{"compound": "Al1 Ba2 Ge1", "space_group": "P21/m", "method": "DFT (r2SCAN)", "compression modulus [GPa]": 28}
{"compound": "Bi1 O2 Y2", "space_group": "I4/mmm", "method": "DFT (r2SCAN)", "number of electrons in occupied 2p states per O atom": 4.9, "band center ε_2p − EF of occupied O states [eV]": -4.83}
{"compound": "Mn2 Pt5 Sn1", "space_group": "Pbam", "method": "DFT (r2SCAN)", "E_form [eV/atom]": -0.59}
{"compound": "Bi3 Sn4", "space_group": "R-3m", "method": "r²SCAN+rVV10", "theoretical band-gap energy [eV]": 0.00}
{"compound": "C8H20BNaO4", "space_group": "P21212", "method": "r²SCAN+rVV10", "Na-site Vzz [×10²¹ V/m²]": -2.54, "asymmetry parameter of the electric field gradient at Na": 0.01, "absolute value of the nuclear quadrupole coupling constant of sodium [MHz]": 6.39, "highest pure quadrupole resonance frequency of sodium [MHz]": 3.19, "B-site Vzz [×10²¹ V/m²]": 0.25, "asymmetry parameter of the electric field gradient at B": 0.09}
{"compound": "La1 Sb6 Sc5", "space_group": "C2/m", "method": "r²SCAN+rVV10", "R(450 nm) [%]": 43, "R(550 nm) [%]": 43, "R(633 nm) [%]": 44, "R(650 nm) [%]": 44}
{"compound": "C8H4CuN2O4", "space_group": "Pnma", "method": "r²SCAN+SOC", "orbital magnetic moment of copper with spins along the b axis [Bohr magnetons]": 0.022, "Cu orbital moment for magnetization along the c axis [Bohr magnetons]": 0.030}
{"compound": "In3Se", "space_group": "Imma", "method": "r²SCAN+rVV10", "abs. cross section per particle volume (small sphere in water, 400–700 nm) [μm²/μm³]": 14, "abs. cross section per particle volume (small sphere in water, 700–1350 nm) [μm²/μm³]": 5.3}
{"compound": "Li2 S2 Se1 U1", "space_group": "C2/m", "method": "hybrid DFT (HSE06)", "theoretical min. direct gap [eV]": 2.22}
{"compound": "Y2CuS", "space_group": "Cmcm", "method": "DFT (r2SCAN)", "remark": "metallic, and in good metals electrons carry most of the heat", "B/G ratio": 2.16, "longitudinal sound velocity [km/s]": 5.10, "vt [km/s]": 2.73, "average speed of sound [km/s]": 3.04, "Debye temperature TD [K]": 326, "minimum lattice thermal conductivity κ_min [W/(m·K)]": 0.76}
{"compound": "Ba1 F8 In2", "space_group": "C2/m", "method": "DFT (r2SCAN)", "energy separation between the two highest valence bands [eV]": 0.30}
{"compound": "Cd1 P2 Sr2", "space_group": "Cmc21", "method": "r²SCAN+rVV10 shifted to the HSE06 gap", "theoretical E_onset − Eg [eV]": 0.21, "absorption threshold for vertical transitions at α = 10 μm⁻¹ [eV]": 2.55, "optical absorption coefficient for vertical transitions at a wavelength of 589 nm [per μm]": 2.8, "photovoltaic efficiency limit of a 0.5 μm film from direct optical transitions [%]": 22.7}